Calculated properties

trigonal Ge₅Si₇ (P3m1), point defect Al_Ge (site 5 of 5), 20% Al
functional: PBE
calculated energy gap between occupied and unoccupied states: 0.000 eV